DFT (r2SCAN) predicts that one Cl atom replacing one O atom in a-InGaZnO$_4$ at a reduced density of 4.75 g/cm³ (at an O site originally bonded to Ga at 1.83 Å, Zn at 2.00 Å, In at 2.06 Å) (remark: a learned potential made the glass; not checked against measurements; one site in one model; the ion has left its site, so it's more like an interstitial near a neutral vacancy) has a transition level below conduction band (+1/-1) of -0.45 eV. DFT (r2SCAN) gives oxygen vacancy in amorphous In–Ga–Zn–O (In:Ga:Zn = 2:1:1) (171-atom sample no. 7) (remark: a learned potential made the glass; not checked against measurements; the RPA puts such levels lower in energy) a transition level below conduction band (+2/0, between each charge's most stable site) of -0.42 eV. DFT (r2SCAN) predicts that chlorine substituting for oxygen in amorphous indium gallium zinc oxide (In:Ga:Zn = 2:1:2) (at an O site originally bonded to Ga at 1.80 Å, Zn at 1.96 Å, In at 2.10 Å) (remark: a learned potential made the glass; not checked against measurements; one site in one model; in a larger cell the conduction band may take its electrons) has a transition level below conduction band (+1/-1) of -2.13 eV. DFT (r2SCAN) gives fluorine substituting for oxygen in amorphous indium gallium zinc oxide (In:Ga:Zn = 3:1:1) (at an O site originally bonded to In at 2.12 Å, In at 2.24 Å, In at 2.34 Å, In at 2.37 Å) (remark: a learned potential made the glass; not checked against measurements; one site in one model; the ion has left its site, so it's more like an interstitial near a neutral vacancy; in a larger cell the conduction band may take its electrons; a lower form of another sort isn't counted) a transition level below conduction band (+1/-1) of -1.13 eV. HSE06 (relaxed in HSE06) predicts that O_i defect in amorphous In-Ga oxide, cation ratio In:Ga = 1:2 (at a site where it rests at charge 0 as a peroxide ion, with O bonded to Ga at 1.95 Å, In at 2.18 Å, and O bonded to In at 2.14 Å, In at 2.15 Å) (remark: a learned potential made the glass; not checked against measurements, and a related check on crystals missed; one site in one model; includes a lasting rearrangement of the glass) has a transition level below conduction band (0/-1) of 0.32 eV and a transition level above valence band (0/-1) of 2.77 eV. hybrid DFT (HSE06) gives F on O's site in amorphous In-Ga oxide (In:Ga = 1:1) (at an O site originally bonded to Ga at 2.02 Å, In at 2.09 Å, In at 2.17 Å, In at 2.33 Å) (remark: a learned potential made the glass; not checked against measurements; one site in one model; the ion has left its site, so it's more like an interstitial near a neutral vacancy) a transition level below conduction band (+1/-1) of -0.20 eV. DD-PBE0 predicts that interstitial O in amorphous In-Ga oxide (In:Ga = 2:1) (at a site where it rests at charge 0 as a peroxide ion, with O bonded to Ga at 1.88 Å, In at 2.39 Å, and O bonded to Ga at 1.90 Å, In at 2.23 Å) (remark: a learned potential made the glass; not checked against measurements, and a related check on crystals missed; a single hole may be bound too weakly; one site in one model; a lower form of another sort isn't counted) has a transition level below conduction band (0/-1) of 0.48 eV, a transition level below conduction band (-1/-2) of 1.71 eV, a transition level above valence band (0/-1) of 2.43 eV and a transition level above valence band (-1/-2) of 1.20 eV. hybrid DFT (HSE06) predicts that nitrogen substituting for oxygen in amorphous indium gallium zinc oxide (In:Ga:Zn = 1:3:2) (at an O site originally bonded to Ga at 1.85 Å, Ga at 1.87 Å, Ga at 1.89 Å) (remark: a learned potential made the glass; not checked against measurements, and a related check on crystals missed; a single hole may be bound too weakly; one site in one model) has a transition level below conduction band (+1/0) of 1.37 eV, a transition level below conduction band (0/-1) of 1.40 eV, a transition level above valence band (+1/0) of 1.36 eV and a transition level above valence band (0/-1) of 1.32 eV. HISS predicts that a peroxo defect of charge +2 arising from hole self-trapping in noncrystalline Ga-Zn oxide (Ga:Zn molar ratio 2:1) (on atoms within a few Å of an O site at the top of the valence band, originally bonded to Ga at 1.85 Å, Zn at 1.91 Å, Zn at 1.94 Å) (remark: a learned potential made the glass; not checked against measurements, and a related check on crystals missed; one site in one model) has a transition level below conduction band (+2/0) of 3.24 eV and a transition level above valence band (+2/0) of 1.01 eV. DFT (r2SCAN) gives fluorine substituting for oxygen in amorphous indium gallium zinc oxide (In:Ga:Zn = 5:1:3) (at an O site originally bonded to Zn at 2.06 Å, In at 2.09 Å, In at 2.12 Å, In at 2.46 Å) (remark: a learned potential made the glass; not checked against measurements; one site in one model; in a larger cell the conduction band may take its electrons) a transition level below conduction band (+1/-1) of -0.99 eV. DFT (r2SCAN) predicts that an interstitial O$_2$ molecule in a-InZnO with In:Zn = 1:5 (mean over sites beside voids) (remark: a learned potential made the glass; not checked against measurements, and a related check on crystals missed) has a transition level below conduction band (-1/-2) of 0.11 eV. HSE06 (relaxed in HSE06) gives Cl_O in amorphous In-Zn oxide (In:Zn = 5:1) (at an O site originally bonded to In at 2.10 Å, In at 2.11 Å, In at 2.15 Å) (remark: a learned potential made the glass; not checked against measurements; one site in one model; may include the glass's own relaxation; includes a lasting rearrangement of the glass) a transition level below conduction band (+1/-1) of -1.57 eV. DD-PBE0 predicts that F on O's site in amorphous In-Ga-Zn oxide (In:Ga:Zn = 2:2:1) (at an O site originally bonded to In at 2.04 Å, In at 2.06 Å, In at 2.07 Å) (remark: a learned potential made the glass; not checked against measurements; one site in one model) has a transition level below conduction band (+1/-1) of -0.28 eV. DD-PBE0 gives an interstitial O$_2$ molecule in a-InZnO with In:Zn = 1:2 (at a site beside a void where it rests at charge 0 as a triplet O2 molecule, with O bonded to In at 2.62 Å, and O bonded to no metal) (remark: a learned potential made the glass; not checked against measurements, and a related check on crystals missed; one site in one model) a transition level below conduction band (0/-2) of 0.82 eV, a transition level below conduction band (0/-1) of 0.97 eV and a transition level below conduction band (-1/-2) of 0.68 eV. DFT (r2SCAN) predicts that nitrogen substituting for oxygen in amorphous indium gallium zinc oxide (In:Ga:Zn = 1:2:1) (at an O site originally bonded to Ga at 1.84 Å, Zn at 1.92 Å, In at 2.10 Å) (remark: a learned potential made the glass; not checked against measurements, and a related check on crystals missed; a single hole may be bound too weakly; one site in one model) has a transition level below conduction band (+1/0) of 1.50 eV and a transition level above valence band (+1/0) of 0.18 eV. HISS gives H at an interstitial site in amorphous In-Ga-Zn oxide (In:Ga:Zn = 1:1:2 at. ratio) (mean over samples) (remark: a learned potential made the glass; not checked against measurements) a transition level below conduction band (+1/-1, between each charge's most stable site, counting only the hydride at -1) of -0.43 eV.